| compound | symmetry | system | functional | γ_surf [J/m2] |
|---|---|---|---|---|
| LiBaAlF6 | P312 | (11-20) face, 10.3-Å-thick slab | PET-MAD-S 1.6 (machine-learned potential) | 0.60 |